Simulation summary

| Crystal | Symmetry | Functional | Electron effective mass [m0] |
|---|---|---|---|
| C26H16O2 | P21/c | r2SCAN+D4 | 1.36 |